Simulation summary

Crystal	Space group	Method	Remark	Result
MgHg2Zn2Se5	Imm2	PBEsol+D3(BJ)+U	-	directional harmonic mean hole mass ⟨1/m_h*⟩⁻¹ 0.148 m₀
SrCa2Te2Se	C2/m	mBEEF	-	directional harmonic mean hole mass ⟨1/m_h*⟩⁻¹ 0.445 m₀
MgZn4S5	R3m	DFT (PBEsol)	-	directional harmonic mean hole mass ⟨1/m_h*⟩⁻¹ 0.440 m₀
CaCdZn2Te4	P-4m2	mBJ	-	directional harmonic mean hole mass ⟨1/m_h*⟩⁻¹ 0.839 m₀
CsB2NbO6	R-3m	r2SCAN+D3(BJ)-ATM	doubtful	directional harmonic mean hole mass ⟨1/m_h*⟩⁻¹ 1.879 m₀
Ga2TeS	R3m	r2SCAN+rVV10	-	directional harmonic mean hole mass ⟨1/m_h*⟩⁻¹ 0.417 m₀
Mg2TiGeO6	R3	DFT (PBEsol)	-	directional harmonic mean hole mass ⟨1/m_h*⟩⁻¹ 1.541 m₀; G_Hill 90.04 GPa; Hill-averaged Young's modulus 230.7 GPa; highest Γ-point phonon frequency of the simulation cell 693.9 cm-1; enthalpy of mixing ΔH_mix from the R-3 end members MgTiO3 and MgGeO3 25.17 meV atom⁻¹; Poisson's ratio (Voigt–Reuss–Hill average) 0.281
Ba5Sb3P	Cmc2_1	r2SCAN+rVV10	-	directional harmonic mean hole mass ⟨1/m_h*⟩⁻¹ 0.541 m₀; enthalpy of mixing ΔH_mix from the Cmce end members Ba5P4 and Ba5Sb4 39.79 meV atom⁻¹
SbGaSO6	P312	DFT (PBEsol)	-	directional harmonic mean hole mass ⟨1/m_h*⟩⁻¹ 0.483 m₀; G_Hill 53.17 GPa; Hill-averaged Young's modulus 144.1 GPa; elastic constant C11 283.9 GPa; elastic constant C12 179.7 GPa
MgAu2GeS2Se2	C2	r2SCAN meta-GGA	-	directional harmonic mean hole mass ⟨1/m_h*⟩⁻¹ 0.409 m₀
CdSbO2I	P2_1/m	r2SCAN meta-GGA	-	directional harmonic mean hole mass ⟨1/m_h*⟩⁻¹ 0.793 m₀; G_Hill 14.42 GPa; Hill-averaged Young's modulus 39.75 GPa; Poisson's ratio (Voigt–Reuss–Hill average) 0.379; longitudinal wave velocity of the polycrystalline aggregate 3.454 km/s
NaAlBiH	P6_3mc	r2SCAN meta-GGA	-	directional harmonic mean hole mass ⟨1/m_h*⟩⁻¹ 0.177 m₀
GaAl4N5	Immm	SCAN+rVV10	-	directional harmonic mean hole mass ⟨1/m_h*⟩⁻¹ 0.665 m₀
HfTi2SiO8	Imm2	DFT (PBEsol)	-	directional harmonic mean hole mass ⟨1/m_h*⟩⁻¹ 1.864 m₀
Tl2MnSnS4	I-42m	DFT (PBEsol)	doubtful	directional harmonic mean hole mass ⟨1/m_h*⟩⁻¹ 0.851 m₀
Li2HgS2	I4/mmm	SCAN	-	directional harmonic mean hole mass ⟨1/m_h*⟩⁻¹ 0.764 m₀
Cs2TlInO4	P2/m	DFT (PBEsol)	doubtful	directional harmonic mean hole mass ⟨1/m_h*⟩⁻¹ 1.056 m₀
CdAlSbSe	R3m	DFT-LDA	-	directional harmonic mean hole mass ⟨1/m_h*⟩⁻¹ 0.153 m₀
Ba2CdIn2O6	C2/m	r2SCAN meta-GGA	doubtful	directional harmonic mean hole mass ⟨1/m_h*⟩⁻¹ 1.560 m₀
Zn4TaPN6	Cm	TASK	-	directional harmonic mean hole mass ⟨1/m_h*⟩⁻¹ 1.132 m₀
Tl2CdPbBr6	R3	r2SCAN meta-GGA	-	directional harmonic mean hole mass ⟨1/m_h*⟩⁻¹ 1.037 m₀
CsSnH	Ama2	r2SCAN meta-GGA	-	directional harmonic mean hole mass ⟨1/m_h*⟩⁻¹ 1.927 m₀; G_Hill 5.74 GPa; Hill-averaged Young's modulus 14.99 GPa; Poisson's ratio (Voigt–Reuss–Hill average) 0.305; longitudinal wave velocity of the polycrystalline aggregate 2.246 km/s
Li2Ga2S3Se	C2	r2SCAN+D3(BJ)-ATM	-	directional harmonic mean hole mass ⟨1/m_h*⟩⁻¹ 0.605 m₀
Mg3Zn2HgS6	P3m1	vdW-DF	-	directional harmonic mean hole mass ⟨1/m_h*⟩⁻¹ 0.544 m₀
InAlS3	R3c	r2SCAN meta-GGA	-	directional harmonic mean hole mass ⟨1/m_h*⟩⁻¹ 0.693 m₀
Bi4O2S2TeSe	Cm	r2SCAN+D3(BJ)	-	directional harmonic mean hole mass ⟨1/m_h*⟩⁻¹ 0.599 m₀
TiAuGa	F-43m	WC	doubtful	directional harmonic mean hole mass ⟨1/m_h*⟩⁻¹ 0.928 m₀
lutetium stannate	C2/m	r2SCAN meta-GGA	-	directional harmonic mean hole mass ⟨1/m_h*⟩⁻¹ 2.037 m₀
BaBi2O6	P-31m	TASK	doubtful	directional harmonic mean hole mass ⟨1/m_h*⟩⁻¹ 2.288 m₀
CsCa2InCl6	R3	r2SCAN meta-GGA	-	directional harmonic mean hole mass ⟨1/m_h*⟩⁻¹ 3.206 m₀
Be2Zn3S5	R3m	DFT (PBEsol)	-	directional harmonic mean hole mass ⟨1/m_h*⟩⁻¹ 0.526 m₀; G_Hill 41.48 GPa; Hill-averaged Young's modulus 106.9 GPa; elastic constant C11 137.7 GPa; elastic constant C12 58.21 GPa
CaYPS	R3m	DFT (PBEsol)	-	directional harmonic mean hole mass ⟨1/m_h*⟩⁻¹ 0.407 m₀; G_Hill 49.32 GPa; Hill-averaged Young's modulus 120.2 GPa; elastic constant C11 137.3 GPa; elastic constant C12 36.06 GPa